Crystal  System  Method  Remark  new Zr-H bond length in the product [angstrom]
α-cristobalite SiO2(101) with a single-silanol density of 4.9 nm⁻²  reaction O-Zr(NMe2)3* + H2 → O-ZrH(NMe2)2* + HNMe2 (co-reactant's ligand exchange; following O-H* + Zr(NMe2)4 → O-Zr(NMe2)3* + HNMe2; the grafted Zr is bonded to one O and one OH of the surface), cell area 1.63 nm²  r²SCAN+rVV10  the starting surface has a lower form  1.96